| formula | system | theory | remark | result |
|---|---|---|---|---|
| amorphous SiO2 with a surface Si-CH3 density of 4.1 nm⁻² | Zr atom (bonded to 4 Cl, and to 2 O of the surface) of intact adsorbed ZrCl4, adsorbate coverage of 0.69 per nm² | HSE06 ΔSCF on r2SCAN+rVV10 geometries | its lab check passed, but had no case like this; one small patch, and a learned potential made the glass; its calibration, in a metal, may not carry over; at best metastable, as a reacted form is lower; less sure for a transition metal in a compound | core-level Zr 3d5/2 binding energy (from the vacuum level of the adsorbate-free surface, calibrated to one measured line) 187.41 eV |
| Mo(110) with one threefold-site O atom per two top-layer Mo atoms (2×1 periodicity) | Zr atom (in C9H17N2Zr; bonded to 2 N and 5 C, and to 2 O of the surface) of reacted ZrCp(NMe2)3 (split into C9H17N2Zr (on Mo and O) and C2H6N (on Mo)), adsorbate coverage of 0.89 per nm² | PBEsol ΔSCF on r2SCAN+rVV10 geometries | its lab check passed, but had no case like this; its calibration, in a metal, may not carry over; other products may be lower; less sure for a transition metal in a compound | core-level Zr 3d5/2 binding energy (from the Fermi level, calibrated to one measured line) 180.64 eV |
| fluorinated (-111) surface of monoclinic ZrO2 with 18.0 F atoms per nm² | surface Zr atom (bonded to 3 O and 4 F; 2.3 Å below the surface's top heavy atom; one of 3 alike) | r2SCAN ΔSCF on r2SCAN+rVV10 geometries | its lab check passed, but had no case like this; the surface is metastable, as it has a lower form; its calibration, in a metal, may not carry over; less sure for a transition metal in a compound | core-level Zr 3d5/2 binding energy (from the vacuum level, calibrated to one measured line) 189.86 eV |
| adsorbate-free Ir(111) | Zr atom (bonded to 4 Cl, and to 2 Ir of the surface) of intact adsorbed ZrCl4, adsorbate coverage of 0.98 per nm² | r2SCAN ΔSCF on r2SCAN+rVV10 geometries | its lab check passed, but had no case like this; its calibration, in a metal, may not carry over; less sure for a transition metal in a compound | core-level Zr 3d5/2 binding energy (from the Fermi level, calibrated to one measured line) 180.46 eV |
| ruthenium (0001) bearing a complete H adlayer in the fcc positions | Zr atom (bonded to 4 N, and to 3 Ru of the surface) of intact adsorbed Zr(NMe2)4, adsorbate coverage of 0.99 per nm² | PBEsol ΔSCF on r2SCAN+rVV10 geometries | its lab check passed, but had no case like this; partly dissociated, with a bond stretched by over 18%; its calibration, in a metal, may not carry over; a bond of the surface opens; less sure for a transition metal in a compound | core-level Zr 3d5/2 binding energy (from the Fermi level, calibrated to one measured line) 180.06 eV |
| bare CoSi2(111), ending in a Si-Co-Si trilayer | Zr atom (bonded to 3 N and 5 C) of intact adsorbed ZrCp(NMe2)3, coverage 0.91 per nm² | r2SCAN ΔSCF on r2SCAN+rVV10 geometries | its lab check passed, but had no case like this; its calibration, in a metal, may not carry over; less sure for a transition metal in a compound | core-level Zr 3d5/2 binding energy (from the Fermi level, calibrated to one measured line) 181.06 eV |
| adsorbate-free Cu(111) | Zr atom (bonded to 4 I, and to 3 Cu of the surface) of intact adsorbed ZrI4, adsorbate coverage of 1.14 per nm² | RPBE ΔSCF on r2SCAN+rVV10 geometries | its lab check passed, but had no case like this; its calibration, in a metal, may not carry over; less sure for a transition metal in a compound | core-level Zr 3d5/2 binding energy (from the Fermi level, calibrated to one measured line) 180.07 eV |
| hydroxylated α-Al2O3(0001) termination with 15.3 μ-OH/nm² | Zr atom (in Cl3Zr; bonded to 3 Cl, and to 3 O of the surface) of the adsorbed product of the step O-H* + ZrCl4 → O-ZrCl3* + HCl, adsorbate coverage of 0.73 per nm² | PBEsol ΔSCF on r2SCAN+rVV10 geometries | its lab check passed, but had no case like this; its calibration, in a metal, may not carry over; the product may have lower forms; less sure for a transition metal in a compound | core-level Zr 3d5/2 binding energy (from the vacuum level of the adsorbate-free surface, calibrated to one measured line) 185.87 eV |